Simulation summary

Co substituting for Ru at the Σ7 (321)[-111] symmetric tilt grain boundary in CsCl-type RuAl, 1.0 solute atoms per nm² by GGA-PBEsol (remark: not checked against measurements) => E_seg at the most stable site vs. the same site type in bulk RuAl (negative if bound) -0.36 eV
amorphous oxide with a metal composition of In:Ga:Zn = 1:2:1, In atom (bonded to 5 O; 3.24 Å from the defect) at an O vacancy (charge +2; the missing O was bonded to 1 In and 2 Ga; nearest metals Ga at 2.1 Å, Ga at 2.3 Å, In at 3.2 Å, In at 3.4 Å and Ga at 3.5 Å) by r²SCAN (remark: such values missed their lab check, which had only other elements; a learned potential made the glass; the structure isn't a minimum in HSE06; includes a lasting rearrangement of the glass) => C_Q(¹¹⁵In) 331 MHz, quadrupolar asymmetry parameter ηQ 0.69
amorphous Ga-Zn oxide (Ga:Zn = 1:2), Zn atom (bonded to 4 O; 2.40 Å from the defect) at interstitial H (charge -1; as a hydroxyl; nearest metals Zn at 2.4 Å, Zn at 2.5 Å, Ga at 2.6 Å, Zn at 2.7 Å and Ga at 3.2 Å) by r²SCAN (remark: not checked against measurements; a learned potential made the glass; the structure isn't a minimum in HSE06; metals trap two of the electrons, and in HSE06 such forms are almost never as stable as charge +1; includes a lasting rearrangement of the glass; without the cell's charged background, about 0.2 eV higher per unit of positive charge; with the core hole its sign may differ) => initial-state chemical shift of the Zn 1s binding energy from its mean in the defect-free film 0.02 eV, initial-state Zn 1s core-level binding energy shift relative to the same atom in the defect-free structure 0.67 eV
(101)-oriented alpha-cristobalite SiO₂ with a silanol number of 4.9 OH/nm2 (all single silanols), reaction O-AlMe2* + AcOH → O-AlMe(OAc)* + CH4 (co-reactant's ligand exchange; following O-H* + AlMe3 → O-AlMe2* + CH4; the grafted Al is bonded to one O and one OH of the surface), 1.63 nm² surface cell by r2SCAN+rVV10 => TS bond length of the new H-C bond 1.45 Å, TS bond length of the new Al-O bond 1.87 Å, TS bond length of the scissile O-H bond 1.19 Å, TS bond length of the scissile Al-C bond 2.08 Å, transition-state ν_imag (lower bound) 819 cm⁻¹
amorphous gallium-zinc oxide (5:1 Ga:Zn), Ga atom (bonded to 5 O; 3.39 Å from the defect) at an O vacancy with two H 2.7 and 4.2 Å away (charge +2; as one H on metal and a hydroxyl; the missing O was bonded to 3 Ga; the metals nearest to the vacant site are Ga at 2.0 Å, Ga at 2.1 Å, Ga at 2.4 Å, Ga at 2.8 Å and Ga at 3.4 Å) by r²SCAN (remark: such values missed their lab check; a learned potential made the glass) => ⁷¹Ga quadrupolar coupling constant C_Q -13.6 MHz, quadrupolar asymmetry parameter ηQ 0.79
clean rutile TiO₂(110) slab, ordered monolayer of the carboxylic acid C13H26O2 (R-COOH → RCOO* + H*, R = dodecyl, H* on a surface anion), packing density 2.61 molecules/nm², 1 per supercell by rev-vdW-DF2 (remark: this kind of calculation missed its lab check; sensitive to the slab's thickness) => coating thickness t (highest atom of the surface before coating to highest atom of the monolayer, H ignored) 9.0 Å
aqueous-phase attack of the OH⁻ ion that cleaves the Si–N bond of Si(NH₂)₂F-NHSiH₃ (a cluster representing silicon nitride), 6 extra explicit H2O, [etchant] = 1 M, associative pathway by PBE0-D3(BJ)/SMD//B3LYP-D4 (remark: this method missed its lab check; ωB97M-V's Si-N barriers are far below those from measured etch rates) => ΔG‡(25 °C, largest rise from reactants or any earlier minimum) 47.3 kJ/mol, log10 of the per-bond transition state theory rate in s⁻¹ at 25 °C in 1 M etchant 4.5
C-doped GaSb (F-43m, 2.7×10²⁰ cm⁻³, 1.56% of Ga sites substituted), neutral dopants in a periodic supercell, lattice constants fixed at the undoped r2SCAN+rVV10 values, without SOC by TASK on r2SCAN geometries (remark: not checked against measurements; the conduction band edge is ill-defined) => ΔEC on doping, lowest sublevel of the split edge -0.851 eV, CB-edge spectral weight in the lowest split level 20 %, shift of the second-lowest split CBM level upon doping 0.079 eV, Bloch spectral weight of the next-to-lowest level of the split CB edge 70 %
atomic fluorine incorporated interstitially just below the (0001)-oriented Ti surface, F areal density 1.9 nm⁻², energetically preferred site between 2.15 and 4.3 Å deep by rev-vdW-DF2 (remark: this method missed its lab check on pure metals; magnetic, but relaxed without spin) => F absorption energy relative to gas-phase HF − ½ H₂ (negative = exothermic) -1.23 eV, energy with respect to surface-adsorbed F 1.69 eV
Se-doped GaP (F-43m, 7.7×10²⁰ cm⁻³, 3.12% of P sites substituted), periodically doped with neutral impurities, r2SCAN cell parameters from before doping, excluding SOC by r²SCAN (remark: not checked against measurements) => number of conduction electrons per impurity atom 1
alpha-Al₂O₃, lanthanum-on-aluminum substitution complexed with a lanthanum-on-aluminum substitution, charge -1, spin 1/2, about C1 symmetry, nucleus: La with 10 O at 2.18 to 3.04 Å, part of the defect and with the most spin by HSE => site spin magnetisation (Voronoi-cell integration) 0.299 electrons, net s-electron spin within the atom's projector augmented-wave sphere 0.004 electrons, PAW-sphere p spin population of the atom 0.009 electrons, d-projected spin magnetization within the atom's PAW sphere 0.194 electrons, f-electron spin density integrated over the atomic PAW sphere 0.053 electrons
Zr on Al's site near the interface of amorphous ZrO2 on amorphous Al2O3, 0.8 Å into the amorphous Al2O3 from interface 1, at a site bonded to 5 O by HSE (remark: one site in one model) => total spin magnetic moment (q = -1) 0.00 Bohr magnetons, distance from the Zr atom to its nearest bonded neighbor, O, in the -1 charge state 1.993 Å, IAO atomic charge of Zr for the defect in charge state -1 1.61 e
the gas-phase protolysis Pt(NH2)Cl(CO)2 + NH3 → Pt(NH2)2(CO)2 + HCl by collision-limit rate theory on PW6B95-D3(BJ)//ωB97X-D3(BJ) (remark: the same calculation in ωB97M-V missed its lab check on rates; no saddle was found, and the real rate may be far lower) => log10 of an upper bound on the high-pressure-limit rate coefficient in cm³ molecule⁻¹ s⁻¹ at 100 °C -23.1, log10 of an upper bound on the high-pressure-limit rate coefficient in cm³ molecule⁻¹ s⁻¹ at 200 °C -20.2, log10 of an upper bound on the high-pressure-limit rate coefficient in cm³ molecule⁻¹ s⁻¹ at 300 °C -18.3, log10 of an upper bound on the high-pressure-limit rate coefficient in cm³ molecule⁻¹ s⁻¹ at 400 °C -17.0
5 Mo(C₆H₆)₂(g) + 3/2 Si₂H₆(g) → Mo₅Si₃(s) + 10 C₆H₆(g) + 9/2 H₂(g) by r2SCAN+rVV10//rev-vdW-DF2 (remark: this method missed its lab check, putting depositions too far uphill) => electronic contribution to the reaction energy -11.30 eV, reaction free energy at 200 °C with each gas at 1 bar -16.61 eV, reaction free energy at 300 °C with each gas at 1 bar -17.69 eV, reaction free energy at 400 °C with each gas at 1 bar -18.76 eV
an extra Si atom in amorphous Ni55W45, relaxed from the largest voids, mean over sites by r²SCAN (remark: a learned potential made the glass) => net atomic charge of Si from Bader analysis, saddle point of the easiest hop 0.20 e, VB(Si) at the TS of the lowest-Ea hop 11.4 Å3, local moment on the Si atom at the top of the lowest migration barrier 0 Bohr magnetons, nearest-neighbor distance of Si at the saddle point of the lowest-barrier hop 2.17 Å
amorphous HfO2 between TiN(001) electrodes, Ti atom (bonded to 5 N at 2.03 to 2.12 Å; 2.2 Å from the defect's centre; 2.1 Å into the electrode from the electrode's other outer plane) at an N vacancy (4.2 Å into the electrode from the electrode's outer plane) in a stack by r²SCAN (remark: one small model of the interface; the stack has a lower, rebuilt form) => Bader atomic charge QB(Ti) in the electronic ground state 1.56 e